Simulation summary

GGA-PBE run on (001) ordered PdTe₀.₅S₁.₅ surface in P2₁, 18.6 Å thick (remark: doubtful: the cells may differ in a second way, such as a distortion that only some of them made, so their differences needn't come from the stated change) finished: mean nearest-neighbour distance = 2.334 Å, vertical distance between the film's topmost and bottommost nuclei = 18.34 Å, separation of the closest pair of atoms = 2.076 Å
r²SCAN run on ordered Ge₀.₇₅Si₀.₂₅O₂ in C2, In-for-Ge substitution (site 2 of 2), substituted fraction x = 1/6 finished: length of lattice vector a = 7.093 Å, b-axis length = 7.239 Å, lattice constant c = 7.097 Å, doped-site bond distance d_avg, averaged over the 4 nearest neighbours = 2.037 Å, change in average atomic volume = 4.579 %
PET-OMat-S (machine-learned potential) run on AlCMo₄P₂ in P-3m1, neutral vacant Mo site (next to 3 P), relative to the pure elements, supercell of 32 atoms finished: E_f = 1.51 eV
GGA-PBE run on D019 MgCd3 in P63/mmc, In substituting for Cd, 1 in 18 (remark: doubtful) finished: density of states within about 0.4 eV of the Fermi energy = 0.314 states/eV per atom
LDA run on Al5As4Sb in R3m, Si substituting for Al (site 1 of 5), 1 in 20 (remark: doubtful: it includes the strain energy of another functional's geometry) finished: substitution energy = 1.82 eV
revPBE run on As₃Ga₂In₂N in Pm (remark: doubtful: it includes the strain energy of another functional's geometry) finished: formation energy per atom = -0.12 eV/atom
LDA run on Al4Te2SeS, sheet (remark: doubtful) finished: E_vac − E_VBM = 5.22 eV
MACE-MPA-0 (machine-learned potential) run on Ni2GeSi in Pmn21, (100) surface, 6.7 Å film finished: surface energy σ = 1.59 J/m^2
GGA-PBEsol run on Ga5AlN6 in R3, As substituting for N (site 2 of 4), 1 in 24 finished: substitution energy = 3.37 eV
GGA-PBEsol run on CdNi₂O₄ in Fd-3m finished: density = 6.501 g/cc, mean nearest-neighbour distance = 1.975 Å, length of lattice vector a = 8.436 Å, mean Cd–neighbor distance (4 nearest neighbors) = 2.132 Å
PBE+D3(BJ) run on MoSe₃TaTe in P3m1 finished: length of lattice vector a = 3.395 Å, lattice constant c = 12.94 Å
GGA-PBE run on (110) AlAuMn₂ surface in Pmmm, 9.0 Å thick finished: magnetization M = 1.68 μB per atom
GGA-PBE run on (100) Fe₃Ni₂Pt surface in Cmmm, 7.3 Å thick finished: mean nearest-neighbour distance = 2.484 Å, vertical distance between the film's topmost and bottommost nuclei = 5.525 Å, separation of the closest pair of atoms = 2.434 Å
LDA run on 1T-HfSe2 in P-3m1, sheet, 3 layers finished: E_vac − E_VBM = 5.66 eV
GGA-PBEsol run on MoPtNi in Imm2, (100) surface, 4.0 Å film finished: mean nearest-neighbour distance = 2.456 Å, vertical distance between the film's topmost and bottommost nuclei = 2.711 Å, separation of the closest pair of atoms = 2.226 Å
PBE+D3 run on (110) B1 ClLi surface, 9.0 Å thick finished: electron affinity = 1.19 eV
PET-OMat-S (machine-learned potential) run on Al₂As₂Ga₃P₃ in R3m finished: formation energy per atom = -0.45 eV/atom
rVV10 run on CHf₄N₃ in I4/mmm, B-for-N substitution (site 2 of 2), 16.7% B substitution finished: density of states within about 0.4 eV of the Fermi energy = 0.227 states/eV per atom
PBE0@PBE run on InN, (11-20) film, ≈7 Å thick, In → Ga substitution at the outermost In sites finished: computed minimum direct energy gap = 2.444 eV
LDA run on SnGeO4 in Pmn21, (010) surface, 9.3 Å film finished: E_vac − E_VBM = 8.35 eV
GGA-PBE run on (110) ordered Sn₀.₅Ge₀.₅ surface in F-43m, H-terminated 4.4 Å slab finished: surface formation energy with respect to the bulk and H₂ molecules = 0.387 J/m^2
r²SCAN run on LaFeSi in P4/nmm, (100) surface, 6.1 Å film (remark: doubtful) finished: computed VBM–CBM gap = 0.00 eV
r²SCAN run on (110) B2 AlRu surface in Pm-3m, 16.8 Å thick finished: work function = 4.77 eV
LDA run on ordered GaSe₀.₅S₀.₅ in P3m1, Br-for-Se substitution (site 2 of 2), substituted fraction x = 1/8 (remark: doubtful: the moment doesn't fit the electron count, so bands are partly filled on this k-mesh) finished: total spin moment ms of the cell = 0.556 Bohr magnetons, largest atomic spin magnetic moment = 0.036 Bohr magnetons